Computed values

| Crystal | Space group | Case | Method | Result |
|---|---|---|---|---|
| Fe5Si | P-3m1, #164 | -0.5% biaxial strain in the (0001) plane | DFT (PBEsol) | energy relative to the unstrained structure 0.953 meV per atom; mean in-plane stress (negative in compression) -2.393 GPa |
| zinc(II) sulfide | P63mc, #186 | +3% biaxial strain in the (0001) plane | Stillinger-Weber (force field) | energy relative to the unstrained structure 10.62 meV per atom; mean in-plane stress (negative in compression) 3.079 GPa |
| ordered In0.75Ga0.25Te0.5Se0.5 | R3m, #160 | +2.4% biaxial strain in the (0001) plane | PET-OMat-S+D3(BJ) (machine-learned potential) | energy relative to the unstrained structure 7.375 meV per atom; mean in-plane stress (negative in compression) 1.516 GPa |
| BaCaAg2As2 | P-3m1 | +0.75% uniaxial strain along [11-20] | PET-OMat-S (machine-learned potential) | energy relative to the unstrained structure 0.377 meV per atom; tension-positive uniaxial stress 0.634 GPa |
| cadmium dibromide | - | ultrathin sheet, +2% uniaxial strain in its plane, at right angles to a shortest lattice vector, other dimensions held | DFT (PBEsol) | energy relative to the unstrained structure 1.381 meV per atom; uniaxial membrane stress (negative in compression) 0.548 N/m |
| In2HfSiO7 | Cm, #8 | +1.6% uniaxial strain along [001] | PET-OMAD-S (machine-learned potential) | energy relative to the unstrained structure 1.059 meV per atom; tension-positive uniaxial stress 1.636 GPa |
| CsSn2Br5 | I4/mcm, #140 | +3% uniaxial strain along [110], other dimensions held | CHGNet 0.3.0 (machine-learned potential) | energy relative to the unstrained structure 1.057 meV per atom; tension-positive uniaxial stress 0.300 GPa |
| dibarium trisilicate | P21, #4 | +0.75% biaxial strain in the (001) plane | PBEsol+D3(BJ) | energy relative to the unstrained structure 0.577 meV per atom; mean in-plane stress (negative in compression) 0.816 GPa |
| ordered In0.8Ga0.2N | I-4, #82 | +1.2% biaxial strain in the (001) plane | SOGGA11 | energy relative to the unstrained structure 1.537 meV per atom; mean in-plane stress (negative in compression) 1.407 GPa |
| open-framework Si (Si24) | Cmcm | +2.25% shear strain between [010] and [100] | PET-OMat-S (machine-learned potential) | energy relative to the unstrained structure 1.579 meV per atom; τ_shear 1.028 GPa |
| AGS | P3m1, #156 | +3% uniaxial strain along [11-20], other dimensions held | DFT (PBEsol) | energy relative to the unstrained structure 4.863 meV per atom; tension-positive uniaxial stress 2.796 GPa |
| VPd5 | Cmmm, #65 | -2.4% biaxial strain in the (100) plane | PET-OMat-S (machine-learned potential) | energy relative to the unstrained structure 12.14 meV per atom; mean in-plane stress (negative in compression) -5.833 GPa |